Computed values

| Formula | Space group | System | Theory | Remark | Result |
|---|---|---|---|---|---|
| indium monophosphide (InP) | P6_3mc | wurtzite, (10-10)[-12-10] shear, all other stress components relaxed | HSE06 on r2SCAN geometries | on a coarse k-mesh that may miss the band edges | band gap at the r2SCAN maximum stress 0.73 eV |
| aluminum(III) oxide (Al2O3) | R-3c | brittle cleavage parallel to the (01-11) crystallographic plane, corundum-type structure, a corrugated cut whose sides interlock by 0.44 Å, with O outermost on both sides | DFT-r2SCAN | this cut was chosen for its relaxed work, and a flat one may break fewer bonds; on a k-mesh that may miss the band edges | computed energy gap Eg with the separation across the cleavage plane rigidly increased by 0.15 Å 6.93 eV; computed energy gap Eg with the separation across the cleavage plane rigidly increased by 0.3 Å 6.55 eV; computed energy gap Eg with the separation across the cleavage plane rigidly increased by 0.45 Å 6.06 eV; computed energy gap Eg with the separation across the cleavage plane rigidly increased by 0.6 Å 5.53 eV; computed energy gap Eg with the separation across the cleavage plane rigidly increased by 0.8 Å 4.82 eV; computed energy gap Eg with the separation across the cleavage plane rigidly increased by 1.05 Å 3.99 eV |
| tungsten(IV) selenide (WSe2) | P6_3/mmc | 2H polytype, [10-10] uniaxial tension, all other stress components zero | HSE06 on r2SCAN+rVV10 geometries | on a coarse k-mesh that may miss the band edges | band-gap energy at the r2SCAN+rVV10 stress maximum 0.86 eV |